- SrPbRu2O6 (I-42m), +1% biaxial strain in the (110) plane: DFT-PBEsol density of states N(E) averaged over approximately EF ± 0.2 eV 0.535 states/eV per atom, spin polarization near the Fermi level -23.82 %, largest single-site spin moment (m_max) 0.833 μ_B, energy difference ΔE with respect to the unstrained lattice 2.364 meV atom⁻¹, mean in-plane normal stress in the tension-positive convention 3.262 GPa
- FeAu₇ (Im-3m): DFT-PBEsol density of states N(E) averaged over approximately EF ± 0.2 eV 0.827 states/eV per atom, spin polarization near the Fermi level -55.59 %, largest single-site spin moment (m_max) 3.126 μ_B